Computed values

Formula; Symmetry; System; Functional; Result; measured
ClFLi2(11-20) slab; P3m1; t_film = 10.7 Å; RPBE; conduction band minimum below the vacuum level 1.59 eV; -
ordered Cd0.75Zn0.25S; P-43m; -; GGA-PBEsol; maximum zone-centre phonon frequency ω_max of the modelled cell 298.1 cm-1; -
C3NbSi2(11-20) slab; P3m1; t_film = 9.4 Å; LDA; density of states N(E) averaged over approximately EF ± 0.2 eV 0.275 states/eV per atom; -
tetragonal molybdenum dioxide(100) slab; -; t_film = 6.9 Å; GGA-PBEsol; E_vac − EF 4.53 eV; MoO2 (P21/c): work function = 5.9 eV (photoemission spectroscopy)